DFT results

Q: What does rev-vdW-DF2 give for methanol adsorbed on clean Pd(111) (molecular adsorption, coverage 0.95 nm⁻²)?
A: The minimum O-Pd distance between adsorbate O and surface Pd is 2.32 Å.